First-principles data

Task: estimate the r²SCAN result for orthorhombic Rh₅VNb₂ (space group Pbam).
Answer: maximum local spin magnetic moment μ_spin within a sphere 1.39 Bohr magnetons and ΔE (lowest non-altermagnetic order minus lowest altermagnetic order) -14 meV per magnetic atom

Task: estimate the r²SCAN result for RbSrRhO3 (space group C2/m).
Answer: maximum local spin magnetic moment μ_spin within a sphere 0.99 Bohr magnetons

Task: estimate the r²SCAN result for hexagonal gadolinium(III) oxide.
Answer: maximum local spin magnetic moment μ_spin within a sphere 6.84 Bohr magnetons

Task: estimate the r²SCAN result for tetragonal Pt₂VMg (space group P4/mmm).
Answer: maximum local spin magnetic moment μ_spin within a sphere 1.56 Bohr magnetons